Computed values

| Crystal | Case | Theory | Al-N Wiberg bond order (bond to the leaving group) | Intrinsic atomic orbital charge on the central Al [e] | Intrinsic atomic orbital charge on the leaving N [e] |
|---|---|---|---|---|---|
| transition state 2 for aqueous-phase rupture of the Al–N bond by F⁻ in an Al(NH₂)₂(NH₃)-NHAl(NH₂)₂(NH₃) cluster representing AlN | 3 further explicit waters, etchant at 1 mol/L, a path on which the metal first binds the new group; at this point: H transfer | ωB97M-V/SMD//B3LYP-D4 | 0.40 | 1.37 | -1.00 |